DFT results

Crystal; Symmetry; Functional; Magnetic moment per atom [μ_B/atom]
MnRuP4; P2/m; LDA; 0.16